Simulation summary

crystal, system, functional, remark, quadrupole coupling C_Q of ¹⁷O [MHz]
InGaZnO₄ in the amorphous state, "O atom (bonded to 2 In and 2 Zn; 3.44 Å from the defect) at interstitial H (charge +1; as a hydroxyl; nearest metals Ga at 2.5 Å, Zn at 2.6 Å, Zn at 2.7 Å, In at 2.7 Å and Zn at 3.1 Å)", LAK on r2SCAN geometries, such values missed their lab check; a learned potential made the glass, -1.44